Computed values

HSE06 gives a substitutional I impurity in trigonal tellurium a distance from the I atom to its nearest neighbour, Te (charge +1) of 3.03 Å, a displacement of the I atom from the lattice site (charge +1) of 0.36 Å, a distance from the I atom to its nearest neighbour, Te (charge 0) of 2.88 Å and a displacement of the I atom from the lattice site (charge 0) of 0.34 Å.